First-principles data

r²SCAN run on Y4N2SSe2 [C2/m, No. 12] finished: ΔEf = -2.21 eV per atom
r2SCAN+rVV10 run on TiCr3Te8 [R-3m, No. 166], ultrathin sheet, 1 layer thick finished: ΔEf = -0.38 eV per atom
optPBE-vdW run on Fr4RbBr5 [Immm, No. 71] (remark: doubtful: it includes the strain energy of another functional's geometry) finished: ΔEf = -1.99 eV per atom
GGA-PBEsol run on MgIn2 [C2/c] finished: ΔEf = -0.08 eV per atom
r²SCAN run on ordered Mg0.25Cd0.75Te [Pm-3m, No. 221] finished: ΔEf = -0.53 eV per atom
HSE run on rhombohedral Mn5Al8 (remark: doubtful: it includes the strain energy of another functional's geometry) finished: ΔEf = 0.02 eV per atom; vs measured: formation enthalpy = -40.8 kcal/mol (298 K)
r2SCAN+SOC run on HfTiSi [P-62m, No. 189] finished: ΔEf = -0.80 eV per atom
r²SCAN run on Ga3SiSn4Bi4 [Cm] finished: ΔEf = 0.27 eV per atom
r²SCAN run on La6AlSb2 [P-62m, No. 189] finished: ΔEf = -0.78 eV per atom
LDA run on AgIn3P2Te2 [P-4m2, No. 115] finished: ΔEf = -0.20 eV per atom
LDA run on ZnSbI [Cmcm, No. 63] (remark: doubtful: it includes the strain energy of another functional's geometry) finished: ΔEf = -0.41 eV per atom
GGA-PBEsol run on Mg2YGa4 [C2/c, No. 15] finished: ΔEf = -0.37 eV per atom
GGA-PBEsol run on Sc3Pt3CuGe2 [P-62m, No. 189] finished: ΔEf = -1.00 eV per atom
MACE-MPA-0 (machine-learned potential) run on NbCo [Pnma, No. 62] finished: ΔEf = -0.12 eV per atom
GGA-PBEsol run on Rh3Cu3Ni2 [Amm2, No. 38] finished: ΔEf = 0.12 eV per atom
optB88-vdW run on BiTaO4 [P-1, No. 2] (remark: doubtful: it includes the strain energy of another functional's geometry) finished: ΔEf = -2.51 eV per atom
r2SCAN+D3(BJ) run on Sr7Ca3 [P-1] finished: ΔEf = 0.01 eV per atom
vdW-DF3-opt1 run on Ti3AuAl2 [P4/mmm, No. 123] (remark: doubtful: it includes the strain energy of another functional's geometry) finished: ΔEf = -0.42 eV per atom
PET-OMat-S (machine-learned potential) run on Co2Ni3Cu2 [Cm, No. 8] finished: ΔEf = 0.04 eV per atom
SevenNet-l3i5 (machine-learned potential) run on Tl3SbAs2Te6 [C2/m] finished: ΔEf = -0.17 eV per atom
HSE run on Pd2Au2Bi [P4/mbm, No. 127] (remark: doubtful: it includes the strain energy of another functional's geometry) finished: ΔEf = -0.16 eV per atom
r2SCAN+D3(BJ) run on LaH2I [R-3m], sheet, 1 layer finished: ΔEf = -1.19 eV per atom
r²SCAN run on Ru2TaNbC3 [P-1, No. 2] finished: ΔEf = -0.20 eV per atom
r²SCAN run on NbRu3 [P6_3/mmc, No. 194] finished: ΔEf = -0.14 eV per atom